* NaSbBr₄, sheet, with the lattice vectors of AgSbBr₄: PW91 effective mass of electrons 0.45 m_e
* SnCuSi₂O₆ [C2/c, No. 15]: SevenNet-0 (machine-learned potential) E_form -2.0 eV atom⁻¹
* YSi₂TaO₈ [I4̄m2, No. 119], +2% strain applied along the [100] axis: PBE calculated electronic band gap 3.3 eV
* Zn3Ga2O6 [R3m]: PBE (remark: without LO-TO splitting) ω_max(Γ) 618 cm-1